formula  symmetry  theory  result
Ca₁₂MgCu₅  #71  DFT-r2SCAN  electric field gradient Vzz at Mg -0.44 ×10²¹ V/m²; quadrupole asymmetry parameter for magnesium 0.97; modulus of the magnesium nuclear quadrupole coupling e²Qq/h 2.12 MHz; highest NQR transition frequency for Mg 0.563 MHz
PdAu₄Zn  #12  DFT-r2SCAN  electric field gradient Vzz at Pd 3.59 ×10²¹ V/m²; quadrupole asymmetry parameter for palladium 0.54; modulus of the palladium nuclear quadrupole coupling e²Qq/h 57.3 MHz; highest NQR transition frequency for Pd 16.3 MHz; electric field gradient Vzz at Zn 1.32 ×10²¹ V/m²; quadrupole asymmetry parameter for zinc 0.64
C₁₂H₁₂N₁₀O₁₀S₂Zn  #2  r2SCAN+rVV10  electric field gradient Vzz at Zn 6.58 ×10²¹ V/m²; quadrupole asymmetry parameter for zinc 0.08; modulus of the zinc nuclear quadrupole coupling e²Qq/h 19.4 MHz; highest NQR transition frequency for Zn 5.82 MHz; electric field gradient Vzz at S -7.52 ×10²¹ V/m²; quadrupole asymmetry parameter for sulfur 0.44
CsV2O5  P21/c  r2SCAN+U  electric field gradient Vzz at Cs -5.32 ×10²¹ V/m²; quadrupole asymmetry parameter for cesium 0.61; modulus of the cesium nuclear quadrupole coupling e²Qq/h 0.441 MHz; highest NQR transition frequency for Cs 0.091 MHz